CdZnGe2Sb4 (I-4, tetragonal), lattice parameters set to CdZnSn2Sb4 values; SevenNet-l3i5 (machine-learned potential); minimum optical phonon frequency ω_min at the Γ point (imaginary modes negative) 42.40 cm-1
hcp Ru (P63/mmc), -1.5% uniaxial strain along [11-20]; HSE06; minimum optical phonon frequency ω_min at the Γ point (imaginary modes negative) 206.8 cm-1
β-HgS (F-43m, cubic), -0.5% [001] uniaxial strain; r²SCAN; minimum optical phonon frequency ω_min at the Γ point (imaginary modes negative) 156.7 cm-1
Al2SnO5 (Cmcm); PBEsol; minimum optical phonon frequency ω_min at the Γ point (imaginary modes negative) 121.6 cm-1; average electronic part of the relative permittivity 3.541; static refractive index n(0) averaged over directions 1.882
Hf2GeS4Se2 (Cm), -0.5% uniaxial strain along [010]; SevenNet-0+D3(BJ) (machine-learned potential); minimum optical phonon frequency ω_min at the Γ point (imaginary modes negative) 52.76 cm-1
Nb4CuSn (I422, tetragonal); HSE06; minimum optical phonon frequency ω_min at the Γ point (imaginary modes negative) 88.23 cm-1
Mo2Pd5Ir (Amm2, orthorhombic), +3.38% shear deformation between [100] and [001]; HSE06; minimum optical phonon frequency ω_min at the Γ point (imaginary modes negative) 49.11 cm-1
WCo2Ni (P4/mmm, tetragonal); HSE06; minimum optical phonon frequency ω_min at the Γ point (imaginary modes negative) 123.9 cm-1